DFT results

Calculations on the wet-etch step in which aqueous H2PO4⁻ breaks the Mo-O bond of the MoO3 cluster model MoO2(OH)-OMoO2OH (microsolvated by 3 extra waters, 1 mol/L etchant, metal binds the entering ligand first) with ωB97M-V/SMD//B3LYP-D4 (remark: this method missed its lab check; includes the metal's uptake of water; the metal may hold too few waters; forms with a further bridge, which can be much lower, were left out) yield an electronic energy of the first intermediate relative to the separated reactants (with the bond whole and a new group other than water on the metal) of -110.3 kJ/mol, an electronic energy of the second transition state relative to the separated reactants (H transfer) of -73.4 kJ/mol, an electronic energy of the second intermediate relative to the separated reactants (with the bond whole and a new group other than water on the metal) of -101.1 kJ/mol and an electronic energy of the third transition state relative to the separated reactants (Mo-O breaks) of -78.5 kJ/mol.